Simulation summary

BeI2 (C2/c), Li substituting for Be, 1 in 10 by PBE+D3(BJ) => a 8.367 Å, unit-cell edge length b 11.24 Å, c-axis lattice parameter 5.802 Å, ⟨d$_{NN}$⟩ (dopant site, 4-fold coordination) 2.663 Å, relative change in volume per atom -1.462 %
SnSi4C3Ge2 (P3m1) by DFT (LDA) => D(E) averaged from about 0.4 eV below to about 0.4 eV above E$_F$ 0.137 states/eV per atom
BaHfTe$_3$ (No. 62), (100) facet, 4.0 Å film by DFT-PBEsol => theoretical direct band gap 0.279 eV
Ta3Nb3C2N (P3), S substituting for C (site 2 of 2), 25% S by DFT-PBEsol => D(E) averaged from about 0.4 eV below to about 0.4 eV above E$_F$ 0.373 states/eV per atom
Nb$_6$AlSn (No. 200) by WC => D(E) averaged from about 0.4 eV below to about 0.4 eV above E$_F$ 1.215 states/eV per atom
YCuCoP$_2$ (No. 119), (100) facet, 7.7 Å film by DFT-PBEsol => E$_{vac}$ − E$_F$ 3.98 eV
6H-carborundum, Al substituting for Si ($\mathrm{Al_{Si}}$) (site 3 of 3), 1 in 24 by DFT-PBE => a 3.099 Å, c-axis lattice parameter 15.25 Å, ⟨d$_{NN}$⟩ (dopant site, 4-fold coordination) 1.986 Å, relative change in volume per atom 0.675 %
SnGe (No. 164), (10$\bar{1}$0) facet, 7.4 Å film, hydrogen-capped by DFT-PBE => D(E) averaged from about 0.2 eV below to about 0.2 eV above E$_F$ 0.052 states/eV per atom, surface formation energy with respect to the bulk and H$_2$ molecules 0.278 J/m2
α-beryllium monoxide, neutral O interstitial ($\mathrm{O_{i}}$), under +2.4% of biaxial strain in the (0001) plane, 36-atom cell, Be-rich by DFT-r2SCAN (remark: doubtful: it includes the strain energy of another functional's geometry) => ΔE$_f$ 9.01 eV
wurtzite zinc monoselenide (No. 186), (11$\bar{2}$0) facet, 11.9 Å film by DFT-PBEsol => theoretical band gap 1.90 eV; vs lab value: bulk ZnSe (wurtzite, P63mc): band gap 2.8 eV (300 K, direct)
ZnPtAs$_2$ (No. 160), (11$\bar{2}$0) facet, 4.1 Å film by DFT-PBE => EA 4.28 eV
HfTa$_2$Si$_6$ (No. 21), (001) facet, 19.9 Å film by DFT-r2SCAN => surface energy per unit area 2.50 J/m2
Ga$_4$Al$_4$Sb$_7$As (No. 160) by PET-MAD-S 1.6 (machine-learned potential) => volume per atom 28.4 A^3/atom
delafossite PdCoO$_2$ (No. 166), (11$\bar{2}$0) facet, 7.0 Å film by DFT-PBEsol => total magnetic moment per atom 0.18 μB/atom
Sb2S3 (C2/m) by r2SCAN+D3(BJ) => theoretical band gap 1.04 eV; vs lab value: Sb2S3 (stibnite, Pnma): band gap 1.72 eV
tetragonal tin(II) oxide, two-dimensional crystal, 1 layer by PBE+D3 => cleavage energy E$_{cl}$ 0.38 J/m2
rhombohedral tetraboron carbide, Ga substituting for C ($\mathrm{Ga_{C}}$) (2-fold site), 1 in 12 by DFT-HSE06 (remark: doubtful) => theoretical largest spacing between adjacent energy levels near the Fermi level 0.812 eV, total magnetization of the cell 0.000 μB, maximum spin magnetic moment on a single atom 0.000 μB; vs lab value: undoped B4C (rhombohedral, R-3m): band gap 2.1 eV (298 K, listed as direct)
HfZrW$_4$ (No. 216), neutral antisite W on the Zr sublattice ($\mathrm{W_{Zr}}$), 24-atom cell by DFT-PBE => average outward displacement of the defect's nearest neighbors -0.017 Å, max. displacement of host atoms 0.021 Å
MnCoAl$_2$, film with its surfaces parallel to the (110) planes, about 8 Å thick, with Ga for the outermost Al by DFT-PBEsol => E$_{vac}$ − E$_F$ 4.81 eV
SiGe5N8 (Pm), neutral Si-on-Ge antisite (site 4 of 5), 28-atom cell, from the pure elements by PET-MAD-S 1.6+D3(BJ) (machine-learned potential) => ΔE$_f$ -2.48 eV
CoCu (No. 187), (11$\bar{2}$0) facet, 7.5 Å film by DFT-PBEsol => D(E) averaged from about 0.2 eV below to about 0.2 eV above E$_F$ 1.138 states/eV per atom, near-E$_F$ spin polarization -74.05 %, maximum spin magnetic moment on a single atom 1.868 μB
KIn$_4$ (No. 139), (100) facet, 9.9 Å film by DFT (LDA) => D(E) averaged from about 0.2 eV below to about 0.2 eV above E$_F$ 0.538 states/eV per atom
Ga4Al4P5As3 (Cm), C substituting for P (site 2 of 5), 1 in 10 by DFT-PBEsol => substitution energy E$_{sub}$ 2.57 eV
SnSi$_3$Ge$_4$ (No. 215) by DFT-PBE => transverse elastic wave velocity in the polycrystal 3.287 km s⁻¹, Debye temperature from elastic constants 376.2 K
ScTiBiAlO$_6$ (No. 146) by SevenNet-0 (machine-learned potential) => G$_{VRH}$ 47.79 GPa, aggregate Young's modulus Y (VRH) 128.3 GPa, C$_{11}$ 218.8 GPa, C$_{12}$ 109.0 GPa, C$_{13}$ 94.65 GPa, C$_{33}$ 193.3 GPa
Zr$_2$CN (No. 164), Cl substituting for C ($\mathrm{Cl_{C}}$) (site 2 of 2), 1 in 9 by DFT (LDA) => D(E) averaged from about 0.4 eV below to about 0.4 eV above E$_F$ 0.283 states/eV per atom
TiHf$_2$NbO$_8$ (No. 12) by DFT (LDA) => formation energy per atom -3.43 eV/atom
Sn$_3$GeS$_5$Se$_3$, two-dimensional crystal by DFT-HSE06 => theoretical band gap 1.43 eV
Ni$_2$Al$_5$ (No. 166) by EAM (force field) => C$_{44}$ 51.78 GPa, ν$_{VRH}$ 0.314, longitudinal sound speed in the polycrystalline material 6.494 km s⁻¹, transverse elastic wave velocity in the polycrystal 3.380 km s⁻¹, Debye temperature from elastic constants 469.0 K
MnHfO3 (R3c), In substituting for Mn, 1 in 8 by DFT (LDA) => substitution energy E$_{sub}$ 1.22 eV
Hf$_4$ZrC$_4$N (No. 44) by DFT-PBEsol => D(E) averaged from about 0.4 eV below to about 0.4 eV above E$_F$ 0.155 states/eV per atom, energy of mixing ΔE$_{mix}$ (reference states: Hf$_4$ZrN$_5$ and Hf$_4$ZrC$_5$, both in space group Immm) -41.82 meV atom⁻¹
YOCl (P4/nmm), under -1.5% of biaxial strain in the (001) plane by HSE06@PBE => theoretical largest spacing between adjacent energy levels near the Fermi level 6.469 eV, theoretical energy of the lowest unoccupied state relative to the highest occupied state 6.469 eV